Simulation summary

crystal  system  method  remark  total-energy change from initial to final state [eV]
Ge dangling bond bonded to two Si atoms and one Ge atom near the interface between SiO2 and fully relaxed Si0.5Ge0.5(001)  0.9 Å into the Si0.5Ge0.5 from interface 1, total charge 0, reaction: Ge-H + H′2 → Ge-H′ + HH′  HISS  one path at one site in one model; the same calculation in HSE06 missed its lab check  0.00
Sb_2O≡Ga• centre near the interface of Al2O3 on Ga-terminated GaSb(001)  0.2 Å into the GaSb from interface 1, the upper cation-terminated (001) face of GaSb against Al2O3, total charge 0, reaction: Ga• + H2O → Ga-OH + H  HISS  one path at one site in one model; the released atom ends up bonded, not free; the reactants have a lower arrangement; the products have a lower arrangement; not checked against measurements  -0.53